Computed values

Crystal; Symmetry; Functional; Result
tetragonal Nb1 O3 Tl1; P4mm; r²SCAN+rVV10; "ρ 7.56 g/cc; atomisation energy per atom 5.85 eV/atom"
monoclinic Ag2 O3 Ti1; C2/m; r2SCAN; formation energy per atom -1.7 eV/atom